First-principles data

According to transition-state theory on r2SCAN+rVV10, the etch step (*O)SiF3 + CF4(g) → *OCF3 + SiF4(g) (CF4 breaking the last Si-O back bond; once the site has reacted with 2 HF) on α-cristobalite SiO2(101) with 4.9 single silanols per nm² (1.63 nm² cell) (remark: this method missed its lab check on barriers) has a log₁₀ of the barrier-crossing rate (s⁻¹ per free site) from the gas phase at 25 °C and 1 Torr of -46.0, a log₁₀ of the barrier-crossing rate (s⁻¹ per free site) from the gas phase at 250 °C and 1 Torr of -26.2, a log₁₀ of the barrier-crossing rate (s⁻¹ per free site) from the gas phase at 600 °C and 1 Torr of -15.5, a log₁₀[k(25 °C)/s⁻¹] for reaction from the adsorbed complex of -39.2, a log₁₀[k(250 °C)/s⁻¹] for reaction from the adsorbed complex of -18.1 and a log₁₀[k(600 °C)/s⁻¹] for reaction from the adsorbed complex of -6.8. According to transition-state theory on r2SCAN+rVV10, the reaction H(g) + Cl* → HCl(g) (abstraction by a radical) at a surface Si atom at a step's edge on H-precovered 4H-SiC(000-1) surface with bilayer steps, bare only where the reaction needs open sites (co-adsorbed H on an adjacent Si, slab supercell with 2.62 nm² surface area per side) (remark: this method missed its lab check on barriers) has a log10 r (r in s⁻¹ per free site), from the gas phase at 1 Torr and 1100 °C of 4.0, a log10 r (r in s⁻¹ per free site), from the gas phase at 1 Torr and 1350 °C of 4.3 and a log10 r (r in s⁻¹ per free site), from the gas phase at 1 Torr and 1600 °C of 4.4. According to transition-state theory on HSE06-D3(BJ)//r2SCAN+rVV10, the etch step (*Si)2(*SiF)Si• + COF2(g) → (*Si)2(*SiF)SiF + COF(g) (the dangling bond taking F from COF2) on Si(100)-(2×1) passivated with one F per dimer atom (two per dimer) (1.18 nm^2 surface supercell) (remark: this method missed its lab check on barriers; semilocal DFT tends to lower or remove radicals' barriers) has a log10 r (r in s⁻¹ per free site) from the gas phase at 1 Torr, 25 °C of -17.7, a log10 r (r in s⁻¹ per free site) from the gas phase at 1 Torr, 250 °C of -9.0, a log10 r (r in s⁻¹ per free site) from the gas phase at 1 Torr, 600 °C of -4.2, a log10 of the rate coefficient in s⁻¹ for crossing the activation barrier from the adsorbed state, 25 °C of -12.3, a log10 of the rate coefficient in s⁻¹ for crossing the activation barrier from the adsorbed state, 250 °C of -1.5 and a log10 of the rate coefficient in s⁻¹ for crossing the activation barrier from the adsorbed state, 600 °C of 4.3. According to transition-state theory on r2SCAN+rVV10, the ligand transfer F* + AlCl(CH3)2 → CH3* + AlFCl(CH3), which hands CH3 to a top Zr atom (originally bonded to 5 F and 3 O) on F-covered monoclinic ZrO<sub>2</sub>(-111), 18.0 F atoms/nm² (1.33 nm^2 surface supercell) (remark: this method missed its lab check on barriers; a higher saddle may lie on the way; a lower path may exist; the barrier may be largely the molecule's release from another site; the products lie above the transition state; the starting site has a lower form; the surface is metastable, as it has a lower form) has a log10 r (r in s⁻¹ per free site) from the gas phase at 1 Torr, 350 °C of -0.4, a log10 of the rate coefficient in s⁻¹ for crossing the activation barrier from the adsorbed state, 150 °C of -3.3, a log10 of the rate coefficient in s⁻¹ for crossing the activation barrier from the adsorbed state, 250 °C of -0.4 and a log10 of the rate coefficient in s⁻¹ for crossing the activation barrier from the adsorbed state, 350 °C of 1.5. At the transition-state theory on rev-vdW-DF2//r2SCAN+rVV10 level, the etch step *TiF2 + HCl(g) → *TiF2-Cl + H (on 1 O) (HCl splitting its H-Cl bond) on fluorinated rutile TiO<sub>2</sub>(110) surface with 5.2 terminal and 5.2 bridging F atoms per nm² (site containing one Ti center with initial ligands O (1.86, 1.90, 1.90, 2.02 Å) and F (1.97, 1.97 Å), 1.15 nm² slab cell) (remark: not checked against measurements; a lower path may exist; a surface atom is also pulled from its site; sensitive to the slab's thickness; the surface is metastable, as it has a lower form) shows a log10 r (r in s⁻¹ per free site) from the gas phase at 1 Torr, 25 °C of -19.0, a log10 r (r in s⁻¹ per free site) from the gas phase at 1 Torr, 250 °C of -10.0, a log10 r (r in s⁻¹ per free site) from the gas phase at 1 Torr, 600 °C of -5.2, a log10 of the rate coefficient in s⁻¹ for crossing the activation barrier from the adsorbed state, 25 °C of -12.5 and a log10 of the rate coefficient in s⁻¹ for crossing the activation barrier from the adsorbed state, 250 °C of -2.6. At the transition-state theory on RPBE//r2SCAN+rVV10 level, the etch step Cl2(g) → Cl (held as an anion, near the surface but with no covalent bond to it) + Cl (on the site's own Si and its neighbour Ge), with the surface's Si-Ge (the named bond) parted (the first reaction of Cl2 near the Si-Ge dimer bond of (*Ge)(*GeCl)(*Si)SiCl) on Si0.5Ge0.5(100)-(2×1), with one Cl on each dimer atom (1.22 nm² cell) (remark: r2SCAN+rVV10 missed its lab check on barriers; another bond may react more easily; one random arrangement of the alloy) shows a log10 r (r in s⁻¹ per free site) from the gas phase at 1 Torr, 25 °C of -17.1, a log10 r (r in s⁻¹ per free site) from the gas phase at 1 Torr, 250 °C of -8.7 and a log10 r (r in s⁻¹ per free site) from the gas phase at 1 Torr, 600 °C of -4.1. At the transition-state theory on rev-vdW-DF2//r2SCAN+rVV10 level, the reaction NH3(g) + CH3* → NH2* + CH4(g) (exchange with a surface group; the molecule's H atom bonds to the surface group's C atom, and the rest of the molecule stays on the surface) at a surface In atom on otherwise H-terminated InN(0001) (three out of four top-layer atoms carry H, as does an In next to the site, 1.30 nm² simulation cell) (remark: not checked against measurements) shows a log10 r (r in s⁻¹ per free site), from the gas phase at 1 Torr and 400 °C of 2.4, a log10 r (r in s⁻¹ per free site), from the gas phase at 1 Torr and 550 °C of 2.3, a log10 r (r in s⁻¹ per free site), from the gas phase at 1 Torr and 700 °C of 2.3, a lg(k/s⁻¹), adsorbed state → TS, at 400 °C of 3.4, a lg(k/s⁻¹), adsorbed state → TS, at 550 °C of 5.1 and a lg(k/s⁻¹), adsorbed state → TS, at 700 °C of 6.2. At the transition-state theory on rev-vdW-DF2//r2SCAN+rVV10 level, the reaction SnCl4(g) + H* → SnCl3* + HCl(g) (exchange with a surface group; the two bonds swap partners) at a surface Ge atom on H-covered Ge(110) (1.36 nm² cell) (remark: not checked against measurements) shows a log10 r (r in s⁻¹ per free site), from the gas phase at 1 Torr and 300 °C of -7.2, a log10 r (r in s⁻¹ per free site), from the gas phase at 1 Torr and 400 °C of -5.8, a log10 r (r in s⁻¹ per free site), from the gas phase at 1 Torr and 500 °C of -4.7, a lg(k/s⁻¹), adsorbed state → TS, at 300 °C of 1.7, a lg(k/s⁻¹), adsorbed state → TS, at 400 °C of 3.4 and a lg(k/s⁻¹), adsorbed state → TS, at 500 °C of 4.6. At the transition-state theory on r2SCAN+rVV10 level, the etch step *Hf + *OH + HBr(g) → *Hf-Br + H2O(g) (HBr turning OH into H2O; once the site has reacted with 1 HBr) on clean amorphous HfO<sub>2</sub> surface (1.19 nm^2 surface supercell) (remark: not checked against measurements; one patch of a glass that a learned potential made; the barrier may be largely the molecule's release from another site; the products lie above the transition state) shows a log10 r (r in s⁻¹ per free site) from the gas phase at 1 Torr, 250 °C of -4.6, a log10 r (r in s⁻¹ per free site) from the gas phase at 1 Torr, 600 °C of -1.6, a log10 of the rate coefficient in s⁻¹ for crossing the activation barrier from the adsorbed state, 25 °C of -11.3, a log10 of the rate coefficient in s⁻¹ for crossing the activation barrier from the adsorbed state, 250 °C of -1.1 and a log10 of the rate coefficient in s⁻¹ for crossing the activation barrier from the adsorbed state, 600 °C of 4.4. At the transition-state theory on r2SCAN+rVV10 level, the etch step (*N)2(*NH)SiF + H2O(g) → (*N)(*NH)SiF(OH) + *NH (H2O breaking the Si-N back bond (to *N)) on a-Si<sub>3</sub>N<sub>4</sub> with 4.3 NH<sub>2</sub>/nm² and 4.3 NH/nm² (at the Si atom initially bonded to one F (1.61 Å) and three N (1.70, 1.78, 1.82 Å), 1.82 Å bond cleaved, 1.16 nm² surface cell) (remark: this method missed its lab check on barriers; its edge-sharing tetrahedra may be unusually reactive; one patch of a glass that a learned potential made; one site of one small amorphous model; the surface is metastable, as it has a lower form) shows a log₁₀ of the barrier-crossing rate (s⁻¹ per free site) from the gas phase at 250 °C and 1 Torr of -5.0, a log₁₀ of the barrier-crossing rate (s⁻¹ per free site) from the gas phase at 600 °C and 1 Torr of -2.4, a log₁₀[k(25 °C)/s⁻¹] for reaction from the adsorbed complex of -11.2, a log₁₀[k(250 °C)/s⁻¹] for reaction from the adsorbed complex of -1.5 and a log₁₀[k(600 °C)/s⁻¹] for reaction from the adsorbed complex of 3.6. At the transition-state theory on HSE06-D3(BJ)//r2SCAN+rVV10 level, the reaction O-GaMe2* + H2O → O-GaMe(OH)* + CH4 (co-reactant's ligand exchange; following O-H* + GaMe3 → O-GaMe2* + CH4; the grafted Ga is bonded to one O and one OH of the surface) on hydroxylated (111) surface of bixbyite-type In<sub>2</sub>O<sub>3</sub>, bearing 3.4 bridging OH groups per square nanometre (periodic surface cell, 1.78 nm²) (remark: r2SCAN+rVV10 missed its lab check on barriers; the barrier may be largely the molecule's release from another site) shows a log10 r (r in s⁻¹ per free site), from the gas phase at 1 Torr and 200 °C of -2.0, a log10 r (r in s⁻¹ per free site), from the gas phase at 1 Torr and 300 °C of -1.2, a log10 r (r in s⁻¹ per free site), from the gas phase at 1 Torr and 400 °C of -0.6, a lg(k/s⁻¹), adsorbed state → TS, at 100 °C of -4.6, a lg(k/s⁻¹), adsorbed state → TS, at 200 °C of -0.7 and a lg(k/s⁻¹), adsorbed state → TS, at 300 °C of 1.8. According to transition-state theory on HSE06-D3(BJ)//r2SCAN+rVV10, the reaction GeH4(g) → GeH3* + H* (dissociative adsorption) at the two atoms of one dimer (bare Ge and bare Ge) on adsorbate-free Ge<sub>0.875</sub>Sn<sub>0.125</sub>(001)-(2×1) with its in-plane lattice constrained to that of Ge (−1.9%) (periodic surface cell, 2.56 nm²) (remark: r2SCAN+rVV10 missed its lab check on barriers; one random arrangement of the alloy) has a log10 r (r in s⁻¹ per free site), from the gas phase at 1 Torr and 300 °C of 0.8, a log10 r (r in s⁻¹ per free site), from the gas phase at 1 Torr and 400 °C of 1.1, a log10 r (r in s⁻¹ per free site), from the gas phase at 1 Torr and 500 °C of 1.4, a lg(k/s⁻¹), adsorbed state → TS, at 300 °C of 6.4, a lg(k/s⁻¹), adsorbed state → TS, at 400 °C of 7.3 and a lg(k/s⁻¹), adsorbed state → TS, at 500 °C of 7.9. According to transition-state theory on rev-vdW-DF2//r2SCAN+rVV10, the reaction H2O → OH* + H* (dissociative adsorption) on unpassivated Ir(111) surface (periodic surface cell, 1.02 nm²) (remark: r2SCAN+rVV10 missed its lab check on barriers) has a log10 r (r in s⁻¹ per free site), from the gas phase at 1 Torr and 100 °C of -1.1, a log10 r (r in s⁻¹ per free site), from the gas phase at 1 Torr and 200 °C of -0.4, a log10 r (r in s⁻¹ per free site), from the gas phase at 1 Torr and 300 °C of 0.1, a log10 r (r in s⁻¹ per free site), from the gas phase at 1 Torr and 400 °C of 0.5, a lg(k/s⁻¹), adsorbed state → TS, at 100 °C of 3.2 and a lg(k/s⁻¹), adsorbed state → TS, at 200 °C of 5.1. At the transition-state theory on HSE06-D3(BJ)//r2SCAN+rVV10 level, the reaction Si2H6(g) → Si2H5* + H* (dissociative adsorption; Si2H5 goes to the Ge atom and H to the Sn atom) at the two atoms of one dimer (bare Ge and bare Sn) on otherwise H-covered Ge(001)-2×1 (2.56 nm² cell) (remark: r2SCAN+rVV10 missed its lab check on barriers; a lower path may exist) shows a log10 r (r in s⁻¹ per free site), from the gas phase at 1 Torr and 300 °C of -0.4, a log10 r (r in s⁻¹ per free site), from the gas phase at 1 Torr and 400 °C of -0.1, a log10 r (r in s⁻¹ per free site), from the gas phase at 1 Torr and 500 °C of 0.3, a lg(k/s⁻¹), adsorbed state → TS, at 300 °C of 5.2, a lg(k/s⁻¹), adsorbed state → TS, at 400 °C of 6.2 and a lg(k/s⁻¹), adsorbed state → TS, at 500 °C of 7.1. At the transition-state theory on rev-vdW-DF2//r2SCAN+rVV10 level, the reaction N2H4(g) + H* → N2H3* + H2(g) (exchange with a surface group; the molecule's H atom bonds to the surface group's H atom, and the rest of the molecule stays on the surface) at a surface Ga atom on otherwise clean GaN(10-10) (1.32 nm² cell) (remark: not checked against measurements; the barrier may be largely the molecule's release from another site) shows a log10 r (r in s⁻¹ per free site), from the gas phase at 1 Torr and 700 °C of 1.3, a log10 r (r in s⁻¹ per free site), from the gas phase at 1 Torr and 900 °C of 1.3, a log10 r (r in s⁻¹ per free site), from the gas phase at 1 Torr and 1100 °C of 1.4, a lg(k/s⁻¹), adsorbed state → TS, at 700 °C of 3.4, a lg(k/s⁻¹), adsorbed state → TS, at 900 °C of 5.2 and a lg(k/s⁻¹), adsorbed state → TS, at 1100 °C of 6.4. According to transition-state theory on r2SCAN+rVV10, the reaction In(CH3)3(g) → In(CH3)2* + CH3* (dissociative adsorption) at two atoms of one trimer (bare As and bare As) on clean GaAs(111)B-(2×2) surface (periodic surface cell, 1.66 nm²) (remark: this method missed its lab check on barriers) has a log10 r (r in s⁻¹ per free site), from the gas phase at 1 Torr and 400 °C of -4.7, a log10 r (r in s⁻¹ per free site), from the gas phase at 1 Torr and 550 °C of -3.7, a log10 r (r in s⁻¹ per free site), from the gas phase at 1 Torr and 700 °C of -3.0, a lg(k/s⁻¹), adsorbed state → TS, at 400 °C of 3.3, a lg(k/s⁻¹), adsorbed state → TS, at 550 °C of 5.0 and a lg(k/s⁻¹), adsorbed state → TS, at 700 °C of 6.1.